First-principles data

Formula & System & Theory & Remark & E_a(vacancy hop) − E_a(Ta self-hop), from barrier difference minus vacancy binding [eV] \\
\hline
Pd on Ta's site in amorphous Ir45Ta55 & mean over sites & RPBE on r²SCAN geometries & the same calculation in r2SCAN missed its lab check; a learned potential made the glass; only 1 site gave a value; sites were chosen for an easy hop of the host's atom & -0.12 \\